According to MACE-MPA-0 (machine-learned potential), NiPt₂Zn (I4/mmm, no. 139) has a C44 of 91.42 GPa, a polycrystalline Poisson's ratio ν (Hill average) of 0.345, a polycrystalline longitudinal elastic wave velocity v_l of 4.325 km/s, a v_t (polycrystal) of 2.104 km/s and a Debye temperature from elastic wave velocities of 292.4 K. At the SevenNet-l3i5+D3(BJ) (machine-learned potential) level, AsCuO₄ (I4₁md, no. 109) shows a C44 of 75.76 GPa, a polycrystalline Poisson's ratio ν (Hill average) of 0.357, a polycrystalline longitudinal elastic wave velocity v_l of 6.818 km/s, a v_t (polycrystal) of 3.217 km/s and a Debye temperature from elastic wave velocities of 506.1 K. At the DFT-PBEsol level, CuTe₈V₄ (F-43m, no. 216) shows a C44 of 23.22 GPa, a largest on-site spin moment of 1.510 Bohr magnetons, a polycrystalline Poisson's ratio ν (Hill average) of 0.318, a polycrystalline longitudinal elastic wave velocity v_l of 3.631 km/s, a v_t (polycrystal) of 1.877 km/s and a Debye temperature from elastic wave velocities of 217.6 K. According to PET-MAD-S 1.6 (machine-learned potential), Rh₂SrZn (R-3m, no. 166) has a C44 of 13.50 GPa and a polycrystalline Poisson's ratio ν (Hill average) of 0.294. According to DFT-r2SCAN, GaLa₃MnS₇ (P6₃, no. 173) (remark: not the ground state) has a C44 of 36.02 GPa, a largest on-site spin moment of 4.405 Bohr magnetons, a polycrystalline Poisson's ratio ν (Hill average) of 0.284, a polycrystalline longitudinal elastic wave velocity v_l of 4.610 km/s, a v_t (polycrystal) of 2.532 km/s and a Debye temperature from elastic wave velocities of 294.7 K. At the MACE-MPA-0 (machine-learned potential) level, NiPdSn₄ (P4/mmm, no. 123) shows a C44 of 14.42 GPa, a polycrystalline Poisson's ratio ν (Hill average) of 0.371, a polycrystalline longitudinal elastic wave velocity v_l of 3.647 km/s, a v_t (polycrystal) of 1.650 km/s and a Debye temperature from elastic wave velocities of 196.2 K. At the PET-OMAD-S (machine-learned potential) level, BiPSc₂ (R-3m, no. 166) shows a C44 of 49.49 GPa, a polycrystalline Poisson's ratio ν (Hill average) of 0.343, a polycrystalline longitudinal elastic wave velocity v_l of 4.253 km/s, a v_t (polycrystal) of 2.079 km/s and a Debye temperature from elastic wave velocities of 249.2 K. At the DFT-PBEsol level, Ti2NbIn (Fm-3m) shows a C44 of 65.55 GPa, a polycrystalline Poisson's ratio ν (Hill average) of 0.333, a polycrystalline longitudinal elastic wave velocity v_l of 5.320 km/s, a v_t (polycrystal) of 2.664 km/s and a Debye temperature from elastic wave velocities of 343.2 K. At the EAM (force field) level, Ag₂CuMg (I4/mmm, no. 139) shows a C44 of 39.21 GPa, a polycrystalline Poisson's ratio ν (Hill average) of 0.411, a polycrystalline longitudinal elastic wave velocity v_l of 4.099 km/s, a v_t (polycrystal) of 1.592 km/s and a Debye temperature from elastic wave velocities of 208.8 K. At the MACE-MPA-0 (machine-learned potential) level, Cu12InGaSn2 (P-6m2) shows a C44 of 38.88 GPa, a highest zone-center phonon frequency of the computed cell of 209.1 cm⁻¹, a Cu₆InSn–Cu₆GaSn mixing energy (P-6m2 endmembers as reference) of 2.048 meV per atom, a polycrystalline Poisson's ratio ν (Hill average) of 0.347, a polycrystalline longitudinal elastic wave velocity v_l of 4.318 km/s and a v_t (polycrystal) of 2.092 km/s. At the PET-MAD-S 1.6 (machine-learned potential) level, GaSiZr₄ (I422, no. 97) shows a C44 of 79.99 GPa, a polycrystalline Poisson's ratio ν (Hill average) of 0.229, a polycrystalline longitudinal elastic wave velocity v_l of 5.324 km/s, a v_t (polycrystal) of 3.156 km/s and a Debye temperature from elastic wave velocities of 382.6 K. According to PET-OMat-S (machine-learned potential), GeHgRb₂Se₄ (I-42m, no. 121) has a C44 of 4.59 GPa, a polycrystalline Poisson's ratio ν (Hill average) of 0.308, a polycrystalline longitudinal elastic wave velocity v_l of 2.359 km/s, a v_t (polycrystal) of 1.242 km/s and a Debye temperature from elastic wave velocities of 130.7 K.